Computed values

Calculations on chlorine at the oxygen position (ClO) in anatase (titania) (in the growth that favours it most) with r²SCAN with HSE06 band edges (remark: further charges may be stable) yield a formation energy with the Fermi level at midgap of 0.07 eV.
Calculations on antisite tin on the magnesium sublattice (SnMg) in LiNbO3-type magnesium metastannate (in the growth that favours it most) with r²SCAN with HSE06 band edges (remark: further charges may be stable) yield a formation energy with the Fermi level at midgap of -1.71 eV.
With r²SCAN with HSE06 band edges, we obtain for the tungsten vacancy (VW) in double perovskite calcium magnesium tungstate (in the growth that favours it most) a formation energy with the Fermi level at midgap of 8.10 eV.
Calculations on manganese at the lithium position (MnLi) in LiBa2ReN4 (lithium barium rhenium nitride) (No. 11) (in the growth that favours it most) with r²SCAN with HSE06 band edges (remark: further charges may be stable) yield a formation energy with the Fermi level at midgap of -0.66 eV.
Calculations on interstitial F in YOF (P21/c) (in the growth that favours it most) with r²SCAN with HSE06 band edges (remark: further charges may be stable) yield a formation energy with the Fermi level at midgap of -0.12 eV.
Calculations on interstitial barium (Ba_{i}) in 6H-BTO (in the growth that favours it most) with r²SCAN with HSE06 band edges (remark: The perfect crystal gains by a distortion that a defect or a carrier set off in another calculation, so it is probably unstable at 0 K, and these numbers are for the undistorted form) yield a formation energy with the Fermi level at midgap of 3.89 eV.
With r²SCAN+rVV10 with HSE06 band edges, we obtain for antisite oxygen on the bismuth sublattice (OBi) in Ba4Bi2O (barium bismuth oxide) (No. 107) (site 2a at 0 0 0.53, in the growth that favours it most) a formation energy with the Fermi level at midgap of 1.04 eV.
With r²SCAN with HSE06 band edges, we obtain for lithium at the cadmium position (LiCd) in CdZnO2 (cadmium zinc oxide) (No. 33) (in the growth that favours it most) a formation energy with the Fermi level at midgap of 1.29 eV.
Calculations on vanadium at the magnesium position in MgCd3O4 (magnesium cadmium oxide) (No. 47) (in the growth that favours it most) with r²SCAN with HSE06 band edges (remark: further charges may be stable; Its formation energy is below zero at every Fermi level, so either the crystal takes up this defect in bulk, or a competing phase that would limit it isn't listed) yield a formation energy with the Fermi level at midgap of -2.22 eV.
Calculations on niobium at the hafnium position (NbHf) in Hf3SnO8 (hafnium tin oxide) (No. 3) (site 1a at 0 0 0, in the growth that favours it most) with r²SCAN with HSE06 band edges (remark: further charges may be stable) yield a formation energy with the Fermi level at midgap of -0.65 eV.
Calculations on chromium at the magnesium position (CrMg) in MgZn3O4 (magnesium zinc oxide) (No. 31) (in the growth that favours it most) with r²SCAN with HSE06 band edges (remark: further charges may be stable) yield a formation energy with the Fermi level at midgap of -0.01 eV.
Calculations on interstitial zinc (Zn_{i}) in ZnSc2O4 (zinc scandium oxide) (No. 227) (in the growth that favours it most) with r²SCAN with HSE06 band edges (remark: further charges may be stable) yield a formation energy with the Fermi level at midgap of 0.44 eV.
Calculations on vanadium at the hafnium position in cotunnite hafnia (in the growth that favours it most) with r²SCAN with HSE06 band edges yield a formation energy with the Fermi level at midgap of 1.38 eV.
With r²SCAN with HSE06 band edges, we obtain for lanthanum at the barium position (LaBa) in Ba2Si3O8 (dibarium trisilicate) (No. 4) (site 2a at 0.08 0 0.11, in the growth that favours it most) (remark: further charges may be stable) a formation energy with the Fermi level at midgap of -0.45 eV.
Calculations on sulfur at the nitrogen position (SN) in Ba4TiN4 (barium titanium nitride) (No. 2) (site 2i at 0.08 0.64 0.14, in equilibrium with the phases into which the crystal would decompose) with r²SCAN with HSE06 band edges (remark: further charges may be stable) yield a formation energy with the Fermi level at midgap of 1.03 eV.
With r²SCAN with HSE06 band edges, we obtain for thulium at the cerium position (TmCe) in ceria (cerium dioxide) (in the growth that favours it most) (remark: further charges may be stable) a formation energy with the Fermi level at midgap of 0.61 eV.
With r²SCAN with HSE06 band edges, we obtain for vanadium at the antimony position in Sr2SmSbO6 (No. 14) (in the growth that favours it most) (remark: further charges may be stable) a formation energy with the Fermi level at midgap of 1.53 eV.
With r²SCAN with HSE06 band edges, we obtain for niobium at the hafnium position (NbHf) in Ba2HfTiO6 (barium hafnium titanium oxide) (No. 99) (in the growth that favours it most) a formation energy with the Fermi level at midgap of -1.21 eV.
Calculations on interstitial calcium (Ca_{i}) in CaCrO4 (calcium chromate) (No. 141) (in the growth that favours it most) with r²SCAN with HSE06 band edges (remark: further charges may be stable) yield a formation energy with the Fermi level at midgap of 0.14 eV.
Calculations on interstitial zirconium (Zr_{i}) in tetragonal zirconium dioxide (in the growth that favours it most) with r²SCAN with HSE06 band edges (remark: further charges may be stable) yield a formation energy with the Fermi level at midgap of -0.61 eV.
With r²SCAN with HSE06 band edges, we obtain for La on Ba's site in BaSb2O6 (P-31m) (in the growth that favours it most) (remark: further charges may be stable) a formation energy with the Fermi level at midgap of -0.61 eV.
With r²SCAN+rVV10 with HSE06 band edges, we obtain for holmium at the zinc position (HoZn) in ZnBeTe2 (zinc beryllium telluride) (No. 31) (in the growth that favours it most) a formation energy with the Fermi level at midgap of 2.35 eV.
Calculations on antisite nitrogen on the sulfur sublattice (NS) in La3ONS2 (No. 12) (site 4i at 0.21 0 0.16, in the growth that favours it most) with r²SCAN with HSE06 band edges yield a formation energy with the Fermi level at midgap of 1.51 eV.
Calculations on interstitial barium (Ba_{i}) in BaHfN2 (barium hafnium nitride) (No. 129) (in the growth that favours it most) with r²SCAN with HSE06 band edges (remark: further charges may be stable) yield a formation energy with the Fermi level at midgap of 2.19 eV.